First-principles data

## aqueous [Ga(C7H5O2)(H2O)5]²⁺, octahedral, singlet, ligand bound by 1 carboxyl O; ligand, in any protonation state: benzoate
B3LYP-D4/C-PCM with 12 explicit outer waters results
avg. d(Ga–O_carboxyl): 1.978 Å
average Ga–Ow bond distance: 1.996 Å
count of donated hydrogen bonds to outer-sphere water: 9
H-bond count with outer waters (solute as acceptor): 1

## [Ga(C2H4NO2)2(H2O)2]+ (solvent: water), octahedral, singlet, ligand bound by 2 amine N and 2 carboxyl O; ligand, in any protonation state: glycinate
B3LYP-D4/C-PCM with 12 explicit outer waters results
avg. d(Ga–O_carboxyl): 1.997 Å
mean gallium–amine nitrogen bond length: 2.064 Å
average Ga–Ow bond distance: 2.019 Å
count of donated hydrogen bonds to outer-sphere water: 7
H-bond count with outer waters (solute as acceptor): 4

## [Ga(C3H5NO2S)(H2O)3]+ (solvent: water), octahedral, singlet, ligand bound by 1 amine N, 1 carboxyl O and 1 thiol S; ligand, in any protonation state: L-cysteinate
B3LYP-D4/C-PCM with 12 explicit outer waters results
avg. d(Ga–O_carboxyl): 2.048 Å
mean gallium–amine nitrogen bond length: 2.070 Å
mean bond length from Ga to the ligand's thiol S: 2.384 Å
average Ga–Ow bond distance: 2.029 Å
count of donated hydrogen bonds to outer-sphere water: 8
H-bond count with outer waters (solute as acceptor): 5